Computed values

With r²SCAN with a full core hole, we obtain for an O atom (neighbours Ga at 1.86 Å (which has 4 O), Ga at 1.87 Å (4 O), In at 2.23 Å (5 O)) in low-density a-InGaZnO4 (ρ = 5.24 g/cm³) (quenched sample no. 3, free of defects, convolved with a 1 eV broadening function, energies calibrated on the observed peak of ZnO) (remark: such values missed their lab check; a learned potential made the glass) an O K-edge absorption onset at a cross section of 0.25 Mb of 532.54 eV, an O K-edge XAS intensity-weighted average energy (IWAE, 528–548 eV) of 538.25 eV, an energy of the 1st of 2 peaks in the oxygen K-edge X-ray absorption spectrum of 534.0 eV and an O K-edge photoabsorption peak location (no. 2 of 2) of 536.1 eV.
Calculations on a neutral Zn atom interacting with a neutral As atom in vacuum (lowest-lying state found, measured from the free-atom dissociation limit) with scalar-relativistic Hartree-Fock (remark: not checked against measurements) yield a two-body interaction energy at 0.6 Å separation of 869.6 eV, a two-body interaction energy at 0.7 Å separation of 508.4 eV, a two-body interaction energy at 0.8 Å separation of 299.1 eV, a two-body interaction energy at 0.9 Å separation of 172.8 eV, a two-body interaction energy at 1 Å separation of 103.9 eV and a two-body interaction energy at 1.1 Å separation of 65.21 eV.
With r²SCAN+rVV10//rev-vdW-DF2, we obtain for adsorbed IrH(PF3)4 on Ir(111) (remark: the same calculation in rev-vdW-DF2 missed its lab check on binding energies; some starts fell apart, so it may be short-lived) a harmonic free energy of adsorption at 10 Pa and 200 °C of 0.43 eV, a harmonic free energy of adsorption at 10 Pa and 300 °C of 0.71 eV and a harmonic free energy of adsorption at 10 Pa and 400 °C of 0.98 eV.
Calculations on a Ru interstitial defect (Ru(i)) in sapphire (alumina) (total spin moment of 2 μB in the +4 charge state and 1 μB in the +3 charge state) with HISS (remark: the same atoms are lower as another defect; it has rearranged away from the named sites; an unsure charge correction; such values missed their lab check) yield an emission FWHM at 0 K for electron capture in charge state +4 of 0.74 eV.
With harmonic transition-state theory on RPBE//rev-vdW-DF2, we obtain for AlH(CH3)(ads) → Al(CH3)(ads) + H(ads) on Al3Sc(111) with mixed Al/Sc termination (remark: no saddle was found on the path) a log10 k_f(200 °C) in s⁻¹ of 9.7, a log10 k_f(300 °C) in s⁻¹ of 10.4, a log10 k_f(400 °C) in s⁻¹ of 10.9 and a log10 of the site-normalized backward rate constant in s⁻¹ at unit coverages, 300 °C of 9.5.
With harmonic transition-state theory on optB88-vdW//rev-vdW-DF2, we obtain for the reaction cyclo[CH(O)CHCHCHCH]* + O* → cyclo[CCH(O)CHCHCH]* + OH* on Rh(211) (remark: the same calculation in rev-vdW-DF2 missed its lab check on barriers) a common logarithm of the rate constant of the forward reaction in s⁻¹ per site, at 200 °C and unit coverages of -1.3, a common logarithm of the rate constant of the forward reaction in s⁻¹ per site, at 300 °C and unit coverages of 1.2, a common logarithm of the rate constant of the forward reaction in s⁻¹ per site, at 400 °C and unit coverages of 2.9 and a log10 of the site-normalized backward rate constant in s⁻¹ at unit coverages, 300 °C of 1.1.
With scalar-relativistic r²SCAN, we obtain for a neutral He atom interacting with a neutral Be atom in vacuum (lowest-lying state found, classical elastic scattering, repulsive part of the interaction, He initially at rest, vs. Be lab kinetic energy) (remark: not checked against measurements) a nuclear stopping power per unit atomic number density at 325 eV of 75.4 eV Å², a nuclear stopping power per unit atomic number density at 975 eV of 77.6 eV Å² and a nuclear stopping power per unit atomic number density at 3252 eV of 58.4 eV Å².
Calculations on the Mo(c-CCHCHCHCH)(CO)2(NO) adsorbate on the (111) facet of Mo with rev-vdW-DF2 yield a shortest Mo-Mo bond length at the adsorbate/surface interface of 2.76 angstrom, a d_min(C–Mo), adsorbate C to surface Mo of 2.16 angstrom, a d_min(O–Mo), adsorbate O to surface Mo of 2.07 angstrom, a d_min(N–Mo), adsorbate N to surface Mo of 2.02 angstrom, a longest molybdenum-carbon bond length in the adsorbate of 2.40 angstrom and a d_max(C-C) within the adsorbate of 1.46 angstrom.
With r²SCAN+rVV10, we obtain for 1,4-di-tert-butyl-1,4-diazabutadiene adsorbed on α-cristobalite SiO2(101) with 4.9 single silanols per nm² (molecular adsorption, coverage 0.61 nm⁻²) (remark: this method missed its lab check) an E_ads (negative for stable adsorption) of -1.12 eV.
With transition-state theory on rev-vdW-DF2//r²SCAN+rVV10, we obtain for the reaction Si2H6(g) → Si2H5* + H* (dissociative adsorption; Si2H5 goes to the Ge atom and H to the Si atom) at the two atoms of one dimer (bare Ge and bare Si) on clean Ge(001)-2×1 (2.56 nm² cell) (remark: r2SCAN+rVV10 missed its lab check on barriers) a log10(rate/s⁻¹) per free site from the gas at 1 Torr, 300 °C of 1.8, a log10(rate/s⁻¹) per free site from the gas at 1 Torr, 400 °C of 1.8, a log10(rate/s⁻¹) per free site from the gas at 1 Torr, 500 °C of 1.8, a log10 of the rate coefficient in s⁻¹ for crossing the barrier out of the adsorbed state at 300 °C of 8.7, a log10 of the rate coefficient in s⁻¹ for crossing the barrier out of the adsorbed state at 400 °C of 9.2 and a log10 of the rate coefficient in s⁻¹ for crossing the barrier out of the adsorbed state at 500 °C of 9.6.
Calculations on adsorbed Ru(CH2CHCH2)(CH2CCH2) on Ru(0001) with RPBE//rev-vdW-DF2 (remark: the same calculation in rev-vdW-DF2 missed its lab check) yield a formation energy with Ru(s), CH4(g) and H2(g) as reference states of 7.51 eV.
With RPBE//rev-vdW-DF2, we obtain for scission of surface-bound CCHCO into surface-bound CHC and CO on Ni(111) a forward activation barrier from the adsorbed reactant of 0.38 eV.
With r²SCAN+rVV10, we obtain for polar orthorhombic Pca2₁ HfO2 with an O vacancy at the 180° domain wall on (010) (DW type: tetragonal pattern conserved with no polar-layer offset, charge: +1, defect position in nonpolar parent cell: (0.25, 0.75, 0.25), site: 3-fold O, DW area per defect: 53 Å²) (remark: not checked against measurements; uncorrected for its images' field, which can attract the wall) an absolute value of the defect energy difference between the two domains of 0.006 eV.
Calculations on gaseous InH2(OH2)⁻ (singlet, in loosely held pieces, anion of: aquadihydridoindium) with ωB97X-D3(BJ) yield a closest In-H distance of 1.902 angstrom and a distance between In and O of 3.780 angstrom.
Calculations on Ga on Zr's site in monoclinic ZrO2 (P21/c) (charge -1, no free-carrier scattering, averaged over directions) with r²SCAN + T-matrix and Boltzmann transport (remark: this method missed its lab check on dopants that give free carriers; the defect's scattering is probably a little low; the host's anharmonic force constants fit less well than usual) yield a n_defect for a 10% reduction in κ_L at 300 K of 7.1e+19 cm⁻³.
With ωB97M-V//ωB97X-D3(BJ), we obtain for the gas-phase dissociative electron attachment e⁻ + GaCl2(dmae) → GaCl2⁻ + dmae (dmae: 2-dimethylaminoethoxo) (remark: not checked against measurements) a thermodynamic threshold (T = 0 K) of 1.66 eV.